First-principles data

HSE06 on r²SCAN+rVV10 geometries run on polar orthorhombic Hf0.5Zr0.5O2 (space group 29) with cation-site Ga at 6.25% and compensating O vacancies on 1.56% of the O sublattice, (001) film, εxx = εyy = -2%, single SQS cell (Hf15Zr15Ga2O63), lowest unconstrained switching pathway found, 32 f.u. switched finished: theoretical band gap (at the transition state) = 5.17 eV